First-principles data

When Ru(dmbd)(CO)3* → Ru(CO)3* + dmbd* on Ru(10-15) + 5.9 NH/nm² (1.69 nm² cell, dmbd: 2,3-dimethylbutadiene) is calculated with harmonic transition-state theory on RPBE//rev-vdW-DF2 (remark: the layer rearranges into a higher form than its reference, and a lower one may exist; an adsorbed state may be short-lived; the search may have missed a lower arrangement of the layer; may be too fast, as any rise to the separated fragments isn't counted), the 200 °C forward rate constant, log10(k/s⁻¹) is 8.7, the 300 °C forward rate constant, log10(k/s⁻¹) is 9.5 and the 400 °C forward rate constant, log10(k/s⁻¹) is 10.1. When elimination of the cyclopentadienyl ligand from surface-bound Al(N(CH3)2)2(cyclopentadienyl), leaving Al(N(CH3)2)2* and cyclopentadienyl* on the Al-terminated (10-11) face of Ni2Al3 is calculated with harmonic transition-state theory on r2SCAN+rVV10//rev-vdW-DF2 (remark: the same calculation in rev-vdW-DF2 missed its lab check on barriers; an adsorbate's ring lies on the surface, and has nearly left its metal), the 200 °C forward rate constant, log10(k/s⁻¹) is 8.3, the 300 °C forward rate constant, log10(k/s⁻¹) is 9.2 and the 400 °C forward rate constant, log10(k/s⁻¹) is 9.8. We ran harmonic transition-state theory on rev-vdW-DF2 on the reaction Rh(CH2CHCH2)(CO)2* → Rh(CH2CCH2)(CO)2* + H* on Si-terminated MnP-type RhSi(011) (axes b < a < c) precovered with 7.6 Cl per nm² (1.58 nm² cell) (remark: this method missed its lab check on clean surfaces' barriers; the layer rearranges into a higher form than its reference, and a lower one may exist; the barrier may be too low, as DFT didn't follow the whole path; may be too fast, as any rise to the separated fragments isn't counted) and found that its 200 °C forward rate constant, log10(k/s⁻¹) is 4.5, its 300 °C forward rate constant, log10(k/s⁻¹) is 6.2, its 400 °C forward rate constant, log10(k/s⁻¹) is 7.5 and its log10 of the reactive sticking coefficient at 300 °C, neglecting site blocking by the layer is -4.4. When the reaction Mo(CH2CHCHCH2)3* → Mo(CH2CHCHCH2)2* + CH2CHCHCH2* on Mo(110) precovered with 11.4 H per nm² (1.75 nm² cell) is calculated with harmonic transition-state theory on RPBE//rev-vdW-DF2 (remark: the barrier may be far too high, as the path may not begin at the reactant's lowest pose; may be too fast, as any rise to the separated fragments isn't counted; the reactant is unbound in this method, so this means little), the 200 °C forward rate constant, log10(k/s⁻¹) is -1.9, the 300 °C forward rate constant, log10(k/s⁻¹) is 0.9 and the 400 °C forward rate constant, log10(k/s⁻¹) is 2.9. We ran harmonic transition-state theory on RPBE//rev-vdW-DF2 on the reaction Ru(acac)3* → Ru(acac)2* + acac* on Al-terminated RuAl(100) precovered with 22.3 Ru per nm² (1.61 nm² cell, acac: acetylacetonate) (remark: the barrier may be too high, as the path starts above the reactants' lowest state; the search may have missed a lower arrangement of the layer; only an estimate, as no saddle converged; may be too fast, as any rise to the separated fragments isn't counted) and found that its 200 °C forward rate constant, log10(k/s⁻¹) is 13.0, its 300 °C forward rate constant, log10(k/s⁻¹) is 13.1, its 400 °C forward rate constant, log10(k/s⁻¹) is 13.1 and its base-10 logarithm of the reactive sticking coefficient at 300 °C is 0.0. When the surface step IrCl(CO)3* + Zn* → Ir(CO)3* + ZnCl* on an Ir(111) slab carrying 15.5 preadsorbed Zn atoms per nm² (1.03 nm² cell) is calculated with harmonic transition-state theory on rev-vdW-DF2 (remark: this method missed its lab check on clean surfaces' barriers; it may split as it lands; the barrier may be too low, as DFT didn't follow the whole path; DFT didn't follow the whole path; may be too fast, as any rise to the separated fragments isn't counted), the log10(k_f/s⁻¹) at 200 °C, per site at unit coverages is 10.7, the log10(k_f/s⁻¹) at 300 °C, per site at unit coverages is 10.9 and the log10(k_f/s⁻¹) at 400 °C, per site at unit coverages is 11.1. We ran harmonic transition-state theory on r2SCAN+rVV10//rev-vdW-DF2 on dissociation of adsorbed SiH2CH3 into adsorbed CH3 and SiH2 on the (110) surface of tetragonal MoSi2, Mo/Si-terminated (remark: the same calculation in rev-vdW-DF2 missed its lab check on barriers) and found that its 200 °C forward rate constant, log10(k/s⁻¹) is 1.1, its 300 °C forward rate constant, log10(k/s⁻¹) is 3.2, its 400 °C forward rate constant, log10(k/s⁻¹) is 4.6 and its log10 of the backward rate constant in site⁻¹ s⁻¹ at 300 °C and unit coverages is 4.7. We ran harmonic transition-state theory on rev-vdW-DF2 on the reaction HiPr-amd* → iPr-amd* + H* on Al-terminated NiAl(100) (HiPr-amd: N,N'-diisopropylacetamidine, iPr-amd: N,N'-diisopropylacetamidinate) (remark: this method missed its lab check on barriers) and found that its 200 °C forward rate constant, log10(k/s⁻¹) is 5.2, its 300 °C forward rate constant, log10(k/s⁻¹) is 6.7, its 400 °C forward rate constant, log10(k/s⁻¹) is 7.8, its log10 of the backward rate constant in site⁻¹ s⁻¹ at 300 °C and unit coverages is -0.3 and its base-10 logarithm of the reactive sticking coefficient at 300 °C is 0.0. When the reaction RhCp(CO)2* → Rh(cyclo[CCHCHCHCH])(CO)2* + H* on Rh(211) precovered with 7.9 O per nm² (1.78 nm² cell) is calculated with harmonic transition-state theory on rev-vdW-DF2 (remark: this method missed its lab check on clean surfaces' barriers; the layer rearranges into a higher form than its reference, and a lower one may exist; an adsorbate's ring lies on the surface, and has nearly left its metal; may be too fast, as any rise to the separated fragments isn't counted), the 200 °C forward rate constant, log10(k/s⁻¹) is 5.4, the 300 °C forward rate constant, log10(k/s⁻¹) is 6.8 and the 400 °C forward rate constant, log10(k/s⁻¹) is 7.8. We ran harmonic transition-state theory on rev-vdW-DF2 on the reaction Cu(cyclo[CCH2CH2CHCHCH2CH2CH])(hfac)* → Cu(hfac)* + cyclo[CCH2CH2CHCHCH2CH2CH]* on Al/Cu-terminated θ-CuAl2(101) (hfac: hexafluoroacetylacetonate) (remark: this method missed its lab check on barriers; the saddle has no imaginary mode on a rigid slab; the barrier may be too low, as DFT didn't follow the whole path) and found that its 200 °C forward rate constant, log10(k/s⁻¹) is 10.0, its 300 °C forward rate constant, log10(k/s⁻¹) is 10.5, its 400 °C forward rate constant, log10(k/s⁻¹) is 10.9 and its log10 of the backward rate constant in site⁻¹ s⁻¹ at 300 °C and unit coverages is 4.6. When the reaction CoCp(CO)2* + H* → Co(CO)2* + CpH* on Si-terminated CoSi2(111) precovered with 8.1 H per nm² (1.49 nm² cell) is calculated with harmonic transition-state theory on RPBE//rev-vdW-DF2 (remark: the layer has a lower arrangement that the search missed; the saddle has no imaginary mode on a rigid slab; a lower path, on which other bonds change too, may exist; the barrier may be too low, as DFT didn't follow the whole path; a lower path may have been missed; DFT didn't follow the whole path; may be too fast, as any rise to the separated fragments isn't counted), the log10(k_f/s⁻¹) at 200 °C, per site at unit coverages is -11.6, the log10(k_f/s⁻¹) at 300 °C, per site at unit coverages is -7.4 and the log10(k_f/s⁻¹) at 400 °C, per site at unit coverages is -4.4. When SiI3CH3* dissociation to CH3* + SiI3* on Mo5Si3(110)-Si is calculated with harmonic transition-state theory on optB88-vdW//rev-vdW-DF2 (remark: the same calculation in rev-vdW-DF2 missed its lab check on barriers; only an estimate, as no saddle converged), the 200 °C forward rate constant, log10(k/s⁻¹) is 7.2, the 300 °C forward rate constant, log10(k/s⁻¹) is 8.1, the 400 °C forward rate constant, log10(k/s⁻¹) is 8.7, the log10 of the backward rate constant in site⁻¹ s⁻¹ at 300 °C and unit coverages is 0.1 and the base-10 logarithm of the reactive sticking coefficient at 300 °C is -1.7.